Computed values

Task: estimate the GGA-PBE result for HfTiN in Cmmm (-3% biaxial strain in the (010) plane, other dimensions held).
Answer: mean nearest-neighbor separation 2.095 Å, shortest center-to-vertex distance in the N coordination polyhedron 2.049 Å and first-shell N bond distance (max.) 2.200 Å

Task: estimate the rev-vdW-DF2 result for In$_7$GaTeSe$_7$ in P3m1 (+3% shear strain between [11-20] and [1-100]).
Answer: mean nearest-neighbor separation 2.661 Å, shortest center-to-vertex distance in the In coordination polyhedron 2.633 Å and first-shell In bond distance (max.) 2.816 Å

Task: estimate the GGA-PBEsol result for a sheet of ZrTiTe4 (-0.75% biaxial strain in its plane).
Answer: mean nearest-neighbor separation 2.781 Å, distance between the outermost atomic planes 3.651 Å, shortest center-to-vertex distance in the Te coordination polyhedron 2.764 Å and first-shell Te bond distance (max.) 2.854 Å

Q: What does GGA-PBEsol give for HfTiMoN$_3$ in P3m1 (-4.5% biaxial strain in the (11-20) plane, other dimensions held)?
A: The mean nearest-neighbor separation is 2.052 Å, the shortest center-to-vertex distance in the Hf coordination polyhedron is 2.106 Å and the first-shell Hf bond distance (max.) is 2.164 Å.

Task: estimate the GGA-PBEsol result for a 2D slab of MoS$_2$ (-1.6% uniaxial strain in its plane, at right angles to a shortest lattice vector).
Answer: mean nearest-neighbor separation 2.378 Å, distance between the outermost atomic planes 3.131 Å, shortest center-to-vertex distance in the Mo coordination polyhedron 2.378 Å, first-shell Mo bond distance (max.) 2.391 Å and in-plane lateral strain 0.395 %

Q: What does GGA-PBEsol give for TiNbSi$_4$ in F222 (+1.5% biaxial strain in the (100) plane, other dimensions held)?
A: The mean nearest-neighbor separation is 2.564 Å, the shortest center-to-vertex distance in the Nb coordination polyhedron is 2.608 Å and the first-shell Nb bond distance (max.) is 2.835 Å.

Task: estimate the PBE+D3(BJ) result for Nb$_2$S$_3$Se in P3m1 (+2% biaxial strain in the (0001) plane, other dimensions held).
Answer: mean nearest-neighbor separation 2.501 Å, shortest center-to-vertex distance in the Nb coordination polyhedron 2.464 Å and first-shell Nb bond distance (max.) 2.612 Å

Q: What does GGA-PBE give for a 2D slab of Sn$_3$V$_2$O$_8$ (+2.4% biaxial strain in its plane)?
A: The mean nearest-neighbor separation is 1.823 Å, the distance between the outermost atomic planes is 4.897 Å, the shortest center-to-vertex distance in the O coordination polyhedron is 1.714 Å and the first-shell O bond distance (max.) is 1.771 Å.

Task: estimate the GGA-PBE result for O3-type NaRuO$_2$ (-4.5% uniaxial strain along [0001], other dimensions held).
Answer: mean nearest-neighbor separation 2.144 Å, shortest center-to-vertex distance in the O coordination polyhedron 2.084 Å and first-shell O bond distance (max.) 2.084 Å

Task: estimate the GGA-PBEsol result for BaTiO$_3$ in P6$_3$/mmc (on the lattice of BaCoO3).
Answer: mean nearest-neighbor separation 2.108 Å and average of the 6 shortest interatomic distances from the Ti site 1.931 Å

Task: estimate the r²SCAN result for PbVO3 in P4mm (+2.25% biaxial strain in the (001) plane, other dimensions held).
Answer: mean nearest-neighbor separation 1.949 Å, shortest center-to-vertex distance in the O coordination polyhedron 1.649 Å and first-shell O bond distance (max.) 2.018 Å

Task: estimate the r²SCAN result for CdHgZnSe$_3$ in Cm (on the lattice of CdHgZnS3).
Answer: mean nearest-neighbor separation 2.414 Å and average of the 4 shortest interatomic distances from the Se site 2.485 Å

Q: What does GGA-PBEsol give for Hf2CuAl3 in Cm (-3% biaxial strain in the (001) plane, other dimensions held)?
A: The mean nearest-neighbor separation is 2.541 Å, the shortest center-to-vertex distance in the Al coordination polyhedron is 2.373 Å and the first-shell Al bond distance (max.) is 2.930 Å.

Q: What does GGA-PBEsol give for Ta2O5 in Pbam (+2.25% shear strain between [010] and [100])?
A: The mean nearest-neighbor separation is 1.864 Å, the shortest center-to-vertex distance in the O coordination polyhedron is 1.818 Å and the first-shell O bond distance (max.) is 2.046 Å.

Q: What does PBE+D3(BJ) give for CdHgBr4 in P-4m2 (+2% biaxial strain in the (001) plane, other dimensions held)?
A: The mean nearest-neighbor separation is 2.661 Å, the shortest center-to-vertex distance in the Hg coordination polyhedron is 2.677 Å and the first-shell Hg bond distance (max.) is 2.677 Å.

Task: estimate the r2SCAN+D3(BJ) result for In$_2$SeS in P$\bar{6}$m2 (+2% biaxial strain in the (0001) plane, other dimensions held).
Answer: mean nearest-neighbor separation 2.604 Å, shortest center-to-vertex distance in the Se coordination polyhedron 2.646 Å and first-shell Se bond distance (max.) 2.646 Å

Task: estimate the GGA-PBEsol result for HfNbO4 in R-3m (-3% biaxial strain in the (0001) plane, other dimensions held).
Answer: mean nearest-neighbor separation 2.105 Å, shortest center-to-vertex distance in the O coordination polyhedron 2.099 Å and first-shell O bond distance (max.) 2.166 Å

Q: What does GGA-PBEsol give for Ga$_3$N$_2$As in P3m1 (on the lattice of Ga3N2P)?
A: The mean nearest-neighbor separation is 2.003 Å and the average of the 4 shortest interatomic distances from the As site is 2.315 Å.

Task: estimate the GGA-PBE result for Hf$_2$Ta$_3$C$_5$ in C2/m (-3% uniaxial strain along [010], other dimensions held).
Answer: mean nearest-neighbor separation 2.207 Å, shortest center-to-vertex distance in the Hf coordination polyhedron 2.207 Å and first-shell Hf bond distance (max.) 2.304 Å

Q: What does GGA-PBEsol give for a sheet of Nb2SSe3 (on the lattice of Mo2SSe3)?
A: The mean nearest-neighbor separation is 2.491 Å, the distance between the outermost atomic planes is 3.526 Å and the average of the 6 shortest interatomic distances from the Nb site is 2.529 Å.

Q: What does GGA-PBEsol give for 2H-CuAlO$_2$ in P6$_3$/mmc (-4.5% uniaxial strain along [0001], other dimensions held)?
A: The mean nearest-neighbor separation is 1.808 Å, the shortest center-to-vertex distance in the Cu coordination polyhedron is 1.783 Å and the first-shell Cu bond distance (max.) is 1.783 Å.

Task: estimate the GGA-PBE result for ideal β-cristobalite GeO$_2$ (remark: doubtful).
Answer: mean nearest-neighbor separation 1.732 Å, lattice parameter a 7.999 Å and average of the 4 shortest interatomic distances from the Ge site 1.732 Å

Q: What does GGA-PBEsol give for CdZnSe2 in P63mc (+3% biaxial strain in the (0001) plane, other dimensions held)?
A: The mean nearest-neighbor separation is 2.536 Å, the shortest center-to-vertex distance in the Se coordination polyhedron is 2.470 Å and the first-shell Se bond distance (max.) is 2.664 Å.

Q: What does GGA-PBE give for Ag$_2$ZnSnS$_4$ in I$\bar{4}$2m (+1.8% shear strain between [110] and [001])?
A: The mean nearest-neighbor separation is 2.435 Å, the shortest center-to-vertex distance in the Sn coordination polyhedron is 2.454 Å and the first-shell Sn bond distance (max.) is 2.461 Å.

Task: estimate the GGA-PBEsol result for a sheet of Y2CNIBr.
Answer: mean nearest-neighbor separation 2.176 Å, distance between the outermost atomic planes 6.588 Å, lattice parameter a 3.736 Å, b 7.178 Å and Y-site bond distance averaged over the first neighbor shell 2.466 Å

Q: What does r2SCAN+D3(BJ) give for In$_3$GaTe$_2$Se$_2$ in P3m1 (+2% uniaxial strain along [1-100], other dimensions held)?
A: The mean nearest-neighbor separation is 2.684 Å, the shortest center-to-vertex distance in the In coordination polyhedron is 2.607 Å and the first-shell In bond distance (max.) is 2.814 Å.

Q: What does GGA-PBE give for HfZrN$_2$ in C2/m (+3% uniaxial strain along [100], other dimensions held)?
A: The mean nearest-neighbor separation is 2.278 Å, the shortest center-to-vertex distance in the N coordination polyhedron is 2.264 Å and the first-shell N bond distance (max.) is 2.347 Å.

Task: estimate the LDA result for ZnO (+1.5% shear strain between [11-20] and [0001]).
Answer: mean nearest-neighbor separation 1.950 Å, shortest center-to-vertex distance in the Zn coordination polyhedron 1.950 Å and first-shell Zn bond distance (max.) 1.956 Å

Q: What does GGA-PBE give for ZrW$_2$Mo in P2/m (+1.5% shear strain between [001] and [010])?
A: The mean nearest-neighbor separation is 2.760 Å, the shortest center-to-vertex distance in the Zr coordination polyhedron is 2.780 Å and the first-shell Zr bond distance (max.) is 2.852 Å.

Q: What does GGA-PBE give for LaBiGa$_2$O$_6$ in P$\bar{3}$m1 (on the lattice of LaBiAl2O6)?
A: The mean nearest-neighbor separation is 2.009 Å and the average of the 2 shortest interatomic distances from the Ga site is 1.857 Å.

Q: What does GGA-PBE give for Sn$_2$Si$_3$ in R3m (on the lattice of Ge2Si3)?
A: The mean nearest-neighbor separation is 2.388 Å and the average of the 4 shortest interatomic distances from the Sn site is 2.441 Å.

Q: What does r²SCAN give for Zr$_2$Ir in I4/mcm (+1% biaxial strain in the (001) plane, other dimensions held)?
A: The mean nearest-neighbor separation is 2.824 Å, the shortest center-to-vertex distance in the Zr coordination polyhedron is 2.824 Å and the first-shell Zr bond distance (max.) is 3.694 Å.